Calculated properties

Within PET-OMat-S (machine-learned potential), Al8As7P in Pmm2 is found to have a VRH shear modulus G of 40.39 GPa, a modulus of elasticity (Hill average) of 101.4 GPa, a Poisson's ratio νH in the Hill approximation of 0.256, an empirical-model Hv of 6.098 GPa, a longitudinal acoustic velocity (polycrystalline average) of 5.969 km/s and a transverse wave speed cT in a polycrystalline solid of 3.421 km/s.